Calculated properties

At the DFT (PBEsol) level, the Ga atom at the [1-210]-axis symmetric tilt grain boundary on the (10-12) plane of hcp Ru (solute coverage of one atom per 0.69 nm²) (remark: the same calculation in r2SCAN missed its lab check) shows a minimum segregation energy over all sites, relative to a substitutional site in bulk Ru (negative if bound) of -0.66 eV.
According to RPBE, a Si dangling bond (backed by two Si and one Ge, a centre of the Pb family) near the interface of SiO₂ on pseudomorphic Si₀.₅Ge₀.₅(001) with the in-plane lattice constant of Si (0.9 Å into the Si0.5Ge0.5 from interface 1, total charge 0, reaction: Si• + HCl → Si-Cl + H) (remark: one path at one site in one model; the released atom ends up bonded, not free; not checked against measurements) has a formation energy of the initial state from the neutral dangling bond and gas-phase HCl of 1.09 eV.